Computed values

We ran r2SCAN on a Ga atom (bonded to 4 O; 3.38 Å from the defect) at an O vacancy holding one H (charge +1; as H on metal; the missing O was bonded to 2 In, 1 Ga and 1 Zn; nearest metals In at 2.0 Å, Zn at 2.2 Å, In at 2.8 Å, Ga at 3.3 Å and Ga at 3.5 Å) in amorphous InGaZnO4 (cooled at 270 K/ps) (remark: not checked against measurements; a learned potential made the glass; includes a lasting rearrangement of the glass; without the cell's charged background, about 0.2 eV higher per unit of positive charge; with the core hole its sign may differ) and found that its initial-state Ga 1s binding energy relative to the average for gallium in the defect-free film is 0.04 eV and its change in the atom's initial-state Ga 1s binding energy on introducing the defect is -0.06 eV.

We ran r2SCAN on a Ga atom (bonded to 4 O; 3.89 Å from the defect) at an O vacancy holding one H (charge +1; as H on metal; the missing O was bonded to 4 In; nearest metals In at 2.0 Å, In at 2.3 Å, In at 2.5 Å, In at 2.7 Å and In at 3.6 Å) in amorphous In-Ga-Zn oxide (In:Ga:Zn = 2:1:1) (remark: not checked against measurements; a learned potential made the glass; without the cell's charged background, about 0.2 eV higher per unit of positive charge; with the core hole its sign may differ) and found that its initial-state Ga 1s binding energy relative to the average for gallium in the defect-free film is 0.30 eV and its change in the atom's initial-state Ga 1s binding energy on introducing the defect is -0.04 eV.

We ran r2SCAN on a Ga atom (bonded to 5 O; 2.43 Å from the defect) at an O vacancy holding two H (charge +2; as one H on metal and a hydroxyl; the missing O was bonded to 1 In and 2 Ga; nearest metals Ga at 2.0 Å, In at 2.0 Å, Ga at 2.5 Å, Zn at 3.5 Å and Ga at 3.5 Å) in amorphous mixed oxide of indium, gallium and zinc in the atomic proportions 2:3:1 (remark: not checked against measurements; a learned potential made the glass; without the cell's charged background, about 0.2 eV higher per unit of positive charge; with the core hole its sign may differ) and found that its initial-state Ga 1s binding energy relative to the average for gallium in the defect-free film is 0.28 eV and its change in the atom's initial-state Ga 1s binding energy on introducing the defect is 0.60 eV.

We ran r2SCAN on a Ga atom (bonded to 5 O; to 6 O without the defect; 3.37 Å from the defect) at an O vacancy holding one H (charge -1; as H on metal; the missing O was bonded to 3 In and 1 Ga; nearest metals In at 2.0 Å, Ga at 2.1 Å, In at 2.2 Å, In at 2.4 Å and Ga at 3.2 Å) in amorphous In-Ga mixed oxide with a molar In-to-Ga ratio of 1:1 (remark: not checked against measurements; a learned potential made the glass; it may ionize in a larger cell; metals trap two of the electrons, and in HSE06 such forms are almost never as stable as charge +1; without the cell's charged background, about 0.2 eV higher per unit of positive charge; with the core hole its sign may differ) and found that its initial-state Ga 1s binding energy relative to the average for gallium in the defect-free film is 0.17 eV and its change in the atom's initial-state Ga 1s binding energy on introducing the defect is 0.04 eV.

We ran r2SCAN on a Ga atom (bonded to 4 O; 2.80 Å from the defect) at interstitial H (charge +1; as a hydroxyl; nearest metals Ga at 2.4 Å, Zn at 2.5 Å, Zn at 2.6 Å, Ga at 2.8 Å and Zn at 3.1 Å) in amorphous Ga-Zn mixed oxide with a molar Ga-to-Zn ratio of 1:2 (remark: not checked against measurements; a learned potential made the glass; without the cell's charged background, about 0.2 eV higher per unit of positive charge; with the core hole its sign may differ) and found that its initial-state Ga 1s binding energy relative to the average for gallium in the defect-free film is 0.16 eV and its change in the atom's initial-state Ga 1s binding energy on introducing the defect is 0.10 eV.

We ran r2SCAN on a Ga atom (bonded to 4 O; 2.43 Å from the defect) at an O vacancy holding two H (charge +2; as one H on metal and a hydroxyl; the missing O was bonded to 3 Ga; nearest metals Ga at 1.8 Å, Ga at 1.9 Å, Ga at 2.4 Å, Ga at 3.1 Å and Ga at 3.5 Å) in amorphous form of Ga2O3 (remark: not checked against measurements; a learned potential made the glass; without the cell's charged background, about 0.2 eV higher per unit of positive charge; with the core hole its sign may differ) and found that its initial-state Ga 1s binding energy relative to the average for gallium in the defect-free film is -0.11 eV and its change in the atom's initial-state Ga 1s binding energy on introducing the defect is 0.05 eV.

When a Ga atom (bonded to 4 O; 2.99 Å from the defect) at interstitial H (charge -1; as H on metal; nearest metals Zn at 1.7 Å, Zn at 1.7 Å, In at 2.8 Å, Ga at 3.0 Å and Zn at 3.4 Å) in amorphous mixed oxide of indium, gallium and zinc in the atomic proportions 1:1:4 is calculated with r2SCAN (remark: not checked against measurements; a learned potential made the glass; usually not the lowest form at this charge; without the cell's charged background, about 0.2 eV higher per unit of positive charge; with the core hole its sign may differ), the initial-state Ga 1s binding energy relative to the average for gallium in the defect-free film is 0.03 eV and the change in the atom's initial-state Ga 1s binding energy on introducing the defect is -0.04 eV.

When a Ga atom (bonded to 4 O; 3.49 Å from the defect) at an O vacancy holding two H (charge +2; as one H on metal and a hydroxyl; the missing O was bonded to 2 In, 1 Ga and 1 Zn; nearest metals In at 2.1 Å, Zn at 2.2 Å, In at 2.2 Å, Ga at 2.4 Å and Ga at 3.7 Å) in amorphous mixed oxide of indium, gallium and zinc in the atomic proportions 10:1:1 is calculated with r2SCAN (remark: not checked against measurements; a learned potential made the glass; without the cell's charged background, about 0.2 eV higher per unit of positive charge; with the core hole its sign may differ), the initial-state Ga 1s binding energy relative to the average for gallium in the defect-free film is 0.06 eV and the change in the atom's initial-state Ga 1s binding energy on introducing the defect is 0.18 eV.

When a Ga atom (bonded to 4 O; 3.19 Å from the defect) at an O vacancy (charge 0; the missing O was bonded to 1 In and 2 Ga; nearest metals Ga at 1.6 Å, Ga at 1.9 Å, In at 2.0 Å, Ga at 3.2 Å and In at 3.2 Å) in amorphous In-Ga mixed oxide with a molar In-to-Ga ratio of 3:1 is calculated with r2SCAN (remark: not checked against measurements; a learned potential made the glass; with the core hole its sign may differ), the initial-state Ga 1s binding energy relative to the average for gallium in the defect-free film is -0.28 eV and the change in the atom's initial-state Ga 1s binding energy on introducing the defect is -0.07 eV.

We ran r2SCAN on a Ga atom (bonded to 4 O; 3.45 Å from the defect) at an O vacancy (charge 0; the missing O was bonded to 1 In, 1 Ga and 1 Zn; nearest metals Ga at 1.5 Å, Zn at 1.6 Å, In at 2.1 Å, In at 3.2 Å and In at 3.4 Å) in amorphous In-Ga-Zn oxide (In:Ga:Zn = 4:2:3) (remark: not checked against measurements; a learned potential made the glass; with the core hole its sign may differ) and found that its initial-state Ga 1s binding energy relative to the average for gallium in the defect-free film is -0.27 eV and its change in the atom's initial-state Ga 1s binding energy on introducing the defect is 0.07 eV.

When a Ga atom (bonded to 4 O; 2.59 Å from the defect) at an O vacancy (charge +2; the missing O was bonded to 2 In and 1 Ga; nearest metals In at 2.3 Å, In at 2.4 Å, Ga at 2.6 Å, Zn at 3.4 Å and Ga at 3.5 Å) in amorphous mixed oxide of indium, gallium and zinc in the atomic proportions 3:1:2 is calculated with r2SCAN (remark: not checked against measurements; a learned potential made the glass; without the cell's charged background, about 0.2 eV higher per unit of positive charge; with the core hole its sign may differ), the initial-state Ga 1s binding energy relative to the average for gallium in the defect-free film is 0.39 eV and the change in the atom's initial-state Ga 1s binding energy on introducing the defect is 0.31 eV.

When a Ga atom (bonded to 5 O; to 4 O without the defect; 3.26 Å from the defect) at an O vacancy (charge +2; the missing O was bonded to 3 Ga; nearest metals Ga at 2.5 Å, Ga at 2.7 Å, Ga at 3.3 Å, Zn at 3.3 Å and Zn at 3.4 Å) in amorphous mixed oxide of indium, gallium and zinc in the atomic proportions 1:2:1 is calculated with r2SCAN (remark: not checked against measurements; a learned potential made the glass; includes a lasting rearrangement of the glass; without the cell's charged background, about 0.2 eV higher per unit of positive charge; with the core hole its sign may differ), the initial-state Ga 1s binding energy relative to the average for gallium in the defect-free film is 0.25 eV and the change in the atom's initial-state Ga 1s binding energy on introducing the defect is 0.02 eV.

We ran r2SCAN on a Ga atom (bonded to 4 O; 3.52 Å from the defect) at an O vacancy holding one H (charge +1; as H on metal; the missing O was bonded to 3 Ga; nearest metals Ga at 1.8 Å, Ga at 2.2 Å, Ga at 2.4 Å, Ga at 3.3 Å and Ga at 3.5 Å) in amorphous Ga-Zn oxide (Ga:Zn = 5:1) (remark: not checked against measurements; a learned potential made the glass; without the cell's charged background, about 0.2 eV higher per unit of positive charge; with the core hole its sign may differ) and found that its initial-state Ga 1s binding energy relative to the average for gallium in the defect-free film is 0.39 eV and its change in the atom's initial-state Ga 1s binding energy on introducing the defect is 0.07 eV.

We ran r2SCAN on a Ga atom (bonded to 4 O; 3.39 Å from the defect) at an O vacancy holding one H (charge -1; as H on metal; the missing O was bonded to 3 Ga; nearest metals Ga at 1.4 Å, In at 2.1 Å, Zn at 2.4 Å, Ga at 3.3 Å and Ga at 3.4 Å) in amorphous mixed oxide of indium, gallium and zinc in the atomic proportions 1:3:2 (remark: not checked against measurements; a learned potential made the glass; metals trap two of the electrons, and in HSE06 such forms are almost never as stable as charge +1; without the cell's charged background, about 0.2 eV higher per unit of positive charge; with the core hole its sign may differ) and found that its initial-state Ga 1s binding energy relative to the average for gallium in the defect-free film is -0.21 eV and its change in the atom's initial-state Ga 1s binding energy on introducing the defect is -0.42 eV.

When a Ga atom (neighbours O at 1.81, 1.86, 1.91 and 1.92 Å; nearest metal Ga at 2.78 Å; 2.18 Å from the defect) at an O vacancy (charge +2; the missing O was bonded to 3 Ga; nearest metals Ga at 2.2 Å, Ga at 2.2 Å, Ga at 2.8 Å, Ga at 3.3 Å and Zn at 3.4 Å) in amorphous Ga-Zn oxide (Ga:Zn = 2:1) is calculated with r2SCAN (remark: not checked against measurements; a learned potential made the glass; includes a lasting rearrangement of the glass; without the cell's charged background, about 0.2 eV higher per unit of positive charge; with the core hole its sign may differ), the initial-state Ga 1s binding energy relative to the average for gallium in the defect-free film is 0.70 eV and the change in the atom's initial-state Ga 1s binding energy on introducing the defect is 0.74 eV.

We ran r2SCAN on a Ga atom (bonded to 4 O; 3.45 Å from the defect) at interstitial H (charge -1; as a hydroxyl; nearest metals In at 2.6 Å, In at 2.6 Å, In at 2.8 Å, Zn at 3.1 Å and In at 3.2 Å) in amorphous mixed oxide of indium, gallium and zinc in the atomic proportions 2:2:1 (remark: not checked against measurements; a learned potential made the glass; metals trap two of the electrons, and in HSE06 such forms are almost never as stable as charge +1; includes a lasting rearrangement of the glass; without the cell's charged background, about 0.2 eV higher per unit of positive charge; with the core hole its sign may differ) and found that its initial-state Ga 1s binding energy relative to the average for gallium in the defect-free film is -0.17 eV and its change in the atom's initial-state Ga 1s binding energy on introducing the defect is -0.14 eV.